Computed values

We ran r2SCAN on a (3 1 1̄) slab of Zr₂Nb₂C₃ (space group #12) and found that its r2SCAN molecular adsorption energy of H₂O is -0.77 eV. When a (1 1 0) slab of ZnSiSb₂ (space group #122) is calculated with r2SCAN, the r2SCAN molecular adsorption energy of H₂O is -0.68 eV.